bare Ru(0001), surface Ru atom (bonded to 9 Ru, and to Al of the adsorbate; level with the adsorbate-free surface's top heavy atom; one of 3 alike) beside the adsorbed product of the step AlMe2* → AlMe* + Me* (earlier: AlMe3 monomer dissociates at its bond to Me), coverage 0.99 per nm²; r2SCAN on r2SCAN+rVV10 geometries (remark: one Me had left the Al atom beforehand, which the equation doesn't show; the product may have lower forms); net Bader charge of the ruthenium atom in the ground state: -0.44 e; atoms-in-molecules (AIM) charge on Ru with the core vacancy present and its charge counted: -0.66 e; difference between the highest and lowest initial-state Ru 3d5/2 shifts of like atoms: 0.07 eV